Simulation summary

vdW-DF3-opt1 predicts that ZrSi4C5 in I-4 has an enthalpy of formation of -0.14 eV/atom.
MS1 predicts that ZrAuInSn in Pmmm has an enthalpy of formation of -0.48 eV/atom.
DFT-LDA predicts that CsC2O2 in C2/m (remark: doubtful: it includes the strain energy of another functional's geometry) has an enthalpy of formation of -1.19 eV/atom.
r2SCAN meta-GGA gives ZrAu2Ga in I4/mmm an enthalpy of formation of -0.47 eV/atom.